DFT results

[PBE] Cs2RbF3 in I4/mmm, -1.2% biaxial strain parallel to (110): strain perpendicular to the (110) plane = 0.781 %
[HSE06@PBE] Mg2SO in P4/mmm, +0.5% biaxial strain parallel to (001): computed band gap E_g = 4.59 eV